First-principles data

formula, symmetry, system, method, remark, result
baddeleyite-type HfO₂, -, "sulfur substituting for oxygen, charge +1, spin 1/2, on the O site with 3 Hf at a mean 2.08 Å, about C1 symmetry, nucleus: S with 2 O at 2.35 to 2.58 Å and 4 Hf at 2.43 to 2.89 Å, part of the defect and with the most spin", HSE, this charge is never the stable one; the isotropic part lacks core polarization, principal ³³S hyperfine value (smallest in size) -31.7 MHz; principal ³³S hyperfine value (middle in size) -32.3 MHz; principal ³³S hyperfine value (largest in size) 146 MHz
gaseous W(CO)2(PH3), -, name: dicarbonyl(phosphine)tungsten, ωB97M-V//ωB97X-D3(BJ), not checked against measurements, vertical ionization energy 7.12 eV; vertical electron affinity 1.29 eV; adiabatic electron affinity 1.36 eV; anion vertical detachment energy 1.41 eV
"Ta(NtBu)(NEt2)3 adsorbed on hydroxylated α-Al2O3(0001), with 15.3 bridging OH per nm²", -, 0.73 intact molecules per nm², rev-vdW-DF2//r2SCAN+rVV10, not checked against measurements, adsorption energy (negative if bound) -1.05 eV
gaseous Cu(OtBu)⁺, -, "doublet, cation of: (tert-butoxo)copper", ωB97X-D3(BJ), -, Cu-O distance 1.883 Å
ZnInGaO4, R3m, "Ta on Ga's site, ordered model, charge +2, no free-carrier scattering, 1e20 defects/cm³", PBEsol (partly with r2SCAN force constants) + T-matrix and Boltzmann transport, "the same calculation in r2SCAN missed its lab check on dopants that give free carriers; the defect's scattering is probably a little low; the real, disordered material conducts heat much less well", lattice thermal conductivity at 300 K (perpendicular to c) 20.2 W/(m K); lattice thermal conductivity at 300 K (along c) 16.0 W/(m K)
"GaN (wurtzite), Zn content 25% and Si content 25% of cation sites", -, "cell and ions relaxed to zero stress, single Ga₂₄Zn₁₂Si₁₂N₄₈ SQS cell", HSE, not checked against measurements, lattice constant a 3.142 Å; lattice constant c 5.102 Å
4H-SiC, "P6₃mc, #186", "complex of a silicon vacancy and fluorine substituting for carbon, 4H polytype, charge +2, spin 3/2, on the hexagonal site of Si and the quasi-cubic site of C, about Cs symmetry, nucleus: C with 4 Si at 1.88 to 1.89 Å, 2.91 Å from the atom with the most spin, mean of 2 alike", HSE, a state with opposed spins is lower; not HSE06's ground state, isotropic ¹³C hyperfine coupling a 6.45 MHz; axial ¹³C hyperfine coupling b (A∥ = a + 2b) 1.56 MHz; net spin on the atom (in its Voronoi cell) 0.042 electrons; net s spin on the atom (in its PAW sphere) 0.003 electrons; net p spin on the atom (in its PAW sphere) 0.024 electrons
C₆H₆ adsorbate on Ru(0001), -, -, rev-vdW-DF2, this method missed its lab check on binding energies, harmonic free energy of adsorption at 10 Pa (200 °C) -1.27 eV; harmonic free energy of adsorption at 10 Pa (300 °C) -1.02 eV; harmonic free energy of adsorption at 10 Pa (400 °C) -0.78 eV